Task: estimate the r2SCAN result for a (11-20) slab of MgZnO<sub>2</sub> (R-3m) (outermost layer MgZnO<sub>2</sub>, subsurface MgZnO<sub>2</sub>).
Answer: energy of occupied surface states above the valence band maximum 0.66 eV, energy separation of unfilled surface states below the conduction-band bottom 0.93 eV and mean tensile surface stress (τ<sub>11</sub> + τ<sub>22</sub>)/2 1.7 N/m

Task: estimate the r2SCAN with HSE06 band edges result for Ba on Sr's site in BaSr3F8 (Pm-3m) (in the growth that favours it most).
Answer: charge-state 0 formation energy (E<sub>F</sub> at the VB maximum) 0.25 eV and charge-state -1 formation energy (E<sub>F</sub> at the VB maximum) 8.77 eV

Task: estimate the r2SCAN with HSE06 band edges result for Cl on S's site in Li4P2S6 (P-3m1) (site 6i at 0.23 0.77 0.24).
Answer: (+/0) donor level above the valence band 1.78 eV, donor ionization energy (+/0) 1.94 eV, acceptor ionization energy (0/-) 2.04 eV and (0/-) acceptor level below the conduction band 1.68 eV

Q: What does r2SCAN+rVV10 give for a (001) slab of Bi<sub>3</sub>O<sub>2</sub>Se<sub>3</sub> (I4/mmm) (outermost layer Se, subsurface Bi)?
A: The mean tensile surface stress (τ<sub>11</sub> + τ<sub>22</sub>)/2 is 0.6 N/m.

Q: What does r2SCAN give for the (001) surface of Sr7In3O2 (Cmmm) (ending in Sr5O2 over Sr2In3 and, on the other side, ending in Sr2In3 over Sr5O2)?
A: The averaged surface energy E<sub>surf</sub> is 0.68 J/m² and the half the trace of the mean surface stress tensor (tensile positive) is 0.4 N/m.

Q: What does r2SCAN give for a (001) slab of tetragonal YNbO<sub>4</sub> (outermost layer 2 O, subsurface YNb)?
A: The surface energy per unit area is 1.0 J/m².

Task: estimate the HSE06 result for F on O's site in SnGeO4 (Cmmm) (site 4i at 0 0.32 0).
Answer: (+/0) donor level above the valence band 2.95 eV and donor ionization energy (+/0) 0.02 eV

Q: What does r2SCAN give for a dilute P solute in YPd2Ge2 (I4/mmm) (remark: it replaces Ge)?
A: The enthalpy of solution at saturation is 0.61 eV and the ΔV on adding the solute is -4.5 Å³ per solute atom.

Task: estimate the r2SCAN result for a dilute Rh solute in rock-salt ZrN (Fm-3m) (remark: it replaces Zr).
Answer: enthalpy of solution at saturation 2.47 eV, ΔV on adding the solute -0.3 Å³ per solute atom, impurity magnetic moment 1.4 Bohr magnetons and vacancy–solute binding energy at the most strongly binding neighbor site 0.44 eV

Q: What does r2SCAN with HSE06 band edges give for As on Zn's site in Zn2As2O7 (C2/c) (site 8f at 0.02 0.19 0.04, in the growth that favours it most) (remark: further charges may be stable)?
A: The defect formation energy E^f for a mid-gap Fermi level is 0.79 eV.

Q: What does DD-RSH-CAM give for H in an interstitial position in Ca<sub>5</sub>Si<sub>2</sub>O<sub>8</sub>(CO<sub>3</sub>) (P2<sub>1</sub>/c)?
A: The (+/-) transition level above the valence band is 5.72 eV and the (+/-) transition level below the conduction band is 2.83 eV.

Task: estimate the r2SCAN result for the (11-2) face of Cs1 O8 P2 Ta1 (C2/m) (top layer 2 O, then O).
Answer: theoretical surface gap 2.87 eV

Q: What does r2SCAN give for Pm2Ni3OsGe4 (P-4m2)?
A: The nearest-neighbour bond length d(Ni–Ge) is 2.38 Å, the nearest-neighbour bond length d(Os–Ge) is 2.45 Å and the nearest-neighbour bond length d(Pm–Ni) is 3.13 Å.

Task: estimate the r2SCAN result for a random mixed crystal of Hf<sub>2.5</sub>Sc<sub>2.5</sub>Ga<sub>3</sub> (P6<sub>3</sub>/mcm) (remark: The cell didn't keep the structure that is given, since the atoms of one kind of site moved 0.18 Å together, so its values are those of a distorted form).
Answer: average volume per atom 20 Å3/atom

Q: What does r2SCAN give for a self-trapped hole in SrS2 (I4/mcm) (remark: no self-trapped carrier was found)?
A: The E<sub>trap</sub> is 0.00 eV.

Task: estimate the r2SCAN result for a (211) slab of Zr<sub>6</sub>AuBi (Pm-3) (outermost layer 2 Zr, subsurface Zr<sub>2</sub>AuBi).
Answer: surface energy per unit area 1.6 J/m²

Q: What does DD-RSH-CAM give for H in an interstitial position in Cu<sub>3</sub>PSe<sub>2</sub>S<sub>2</sub> (Pmn2<sub>1</sub>)?
A: The (+/-) transition level above the valence band is 1.00 eV and the (+/-) transition level below the conduction band is 0.76 eV.

Task: estimate the r2SCAN+rVV10 with HSE06 band edges result for GeAsSe (C2/m).
Answer: p-type pinning energy E<sub>pin</sub>(p) − E<sub>VBM</sub> -0.11 eV and n-type doping limit below the CBM -0.27 eV

Task: estimate the HSE06 result for C on Ga's site in wurtzite GaN (P63mc) (remark: shallow levels aren't counted).
Answer: highest stable charge state q<sub>max</sub> 2 e and most negative stable charge state 1 e

Q: What does r2SCAN give for a (101) slab of YB (Pnma) (outermost layer 2 Y, subsurface Y)?
A: The E<sub>vac</sub> − E<sub>F</sub> is 2.7 eV.

Task: estimate the r2SCAN+rVV10 with HSE06 band edges result for a vacant Cd site in CdZnTe<sub>2</sub> (Cm) (crystallographic site 2a located at 0.24, 0, 0.91) (remark: further charges may be stable).
Answer: 0–0 transition energy for electron capture starting from charge state -1 1.11 eV

Task: estimate the r2SCAN with HSE06 band edges result for a Mg atom occupying an Al lattice site in Ga<sub>7</sub>AlO<sub>12</sub> (P-1) (remark: further charges may be stable).
Answer: number of unpaired spins in charge state 0 1 and number of unpaired spins in charge state -1 0.00

Task: estimate the r2SCAN result for a (100) slab of GaAl<sub>3</sub>As<sub>4</sub> (P-43m) (outermost layer Al (out of GaAl), subsurface 2 As, from the bulk band edges).
Answer: electron affinity χ 3.9 eV

Q: What does HSE06 give for a (100) slab of Ca<sub>6</sub>ZrSe<sub>8</sub> (Fm-3m) (outermost layer Se, subsurface Ca<sub>4</sub>Se<sub>2</sub>, from the bulk band edges)?
A: The ionization energy is 5.4 eV.